formula  symmetry  theory  result
Li2(BH4)(NH2)  R-3  r2SCAN  1D u_rms(Li) at 298 K 0.166 Å; 1D u_rms(B) at 298 K 0.157 Å; 1D u_rms(N) at 298 K 0.154 Å; 1D u_rms(H) at 298 K 0.240 Å
vanadium copper antimonide (V2Cu3Sb4)  P6_3/mmc, No. 194  r2SCAN  1D u_rms(V) at 298 K 0.068 Å; 1D u_rms(Cu) at 298 K 0.121 Å; 1D u_rms(Sb) at 298 K 0.085 Å
yttrium hafnium oxide (Y2HfO5)  Pnma, No. 62  r2SCAN  1D u_rms(Y) at 298 K 0.080 Å; 1D u_rms(Hf) at 298 K 0.060 Å; 1D u_rms(O) at 298 K 0.097 Å
Ge2Te3  P-31m, No. 162  r²SCAN+rVV10  1D u_rms(Ge) at 298 K 0.129 Å; 1D u_rms(Te) at 298 K 0.124 Å
Zr3V3C  Fd-3m  r2SCAN  1D u_rms(Zr) at 298 K 0.072 Å; 1D u_rms(V) at 298 K 0.092 Å; 1D u_rms(C) at 298 K 0.075 Å
silver zinc aluminum telluride (AgZn2AlTe4)  I-42m, No. 121  r²SCAN+rVV10  1D u_rms(Ag) at 298 K 0.152 Å; 1D u_rms(Zn) at 298 K 0.130 Å; 1D u_rms(Al) at 298 K 0.112 Å; 1D u_rms(Te) at 298 K 0.112 Å
CrSnO2  P63/mmc  r²SCAN+U  1D u_rms(Cr) at 298 K 0.059 Å; 1D u_rms(Sn) at 298 K 0.088 Å; 1D u_rms(O) at 298 K 0.070 Å
CrAsS3  Pnma, No. 62  r²SCAN+rVV10  1D u_rms(Cr) at 298 K 0.091 Å; 1D u_rms(As) at 298 K 0.124 Å; 1D u_rms(S) at 298 K 0.102 Å
K2SiP2  Ibam, No. 72  r²SCAN+rVV10  1D u_rms(K) at 298 K 0.148 Å; 1D u_rms(Si) at 298 K 0.103 Å; 1D u_rms(P) at 298 K 0.120 Å
Li2CuP2O7  C2/c, No. 15  r2SCAN  1D u_rms(Li) at 298 K 0.115 Å; 1D u_rms(Cu) at 298 K 0.101 Å; 1D u_rms(P) at 298 K 0.083 Å; 1D u_rms(O) at 298 K 0.112 Å
cesium rubidium tungsten sulfide (CsRbWS4)  P2_1/m, No. 11  r²SCAN+rVV10  1D u_rms(Cs) at 298 K 0.171 Å; 1D u_rms(Rb) at 298 K 0.166 Å; 1D u_rms(W) at 298 K 0.134 Å; 1D u_rms(S) at 298 K 0.169 Å
copper gallium iodide (CuGaI4)  I-4, No. 82  r²SCAN+rVV10  1D u_rms(Cu) at 298 K 0.170 Å; 1D u_rms(Ga) at 298 K 0.139 Å; 1D u_rms(I) at 298 K 0.154 Å
Ni2Si(P2O7)2  C2/c, No. 15  r²SCAN+U  1D u_rms(Ni) at 298 K 0.078 Å; 1D u_rms(Si) at 298 K 0.065 Å; 1D u_rms(P) at 298 K 0.070 Å; 1D u_rms(O) at 298 K 0.095 Å
silver indium tin selenide (AgInSnSe4)  I-4, No. 82  r²SCAN+rVV10  1D u_rms(Ag) at 298 K 0.167 Å; 1D u_rms(In) at 298 K 0.128 Å; 1D u_rms(Sn) at 298 K 0.114 Å; 1D u_rms(Se) at 298 K 0.126 Å
calcium magnesium germanide (CaMgGe)  Pnma, No. 62  r2SCAN  1D u_rms(Ca) at 298 K 0.100 Å; 1D u_rms(Mg) at 298 K 0.098 Å; 1D u_rms(Ge) at 298 K 0.089 Å
hafnium nickel silicide (HfNiSi)  Pnma, No. 62  r2SCAN  1D u_rms(Hf) at 298 K 0.057 Å; 1D u_rms(Ni) at 298 K 0.067 Å; 1D u_rms(Si) at 298 K 0.063 Å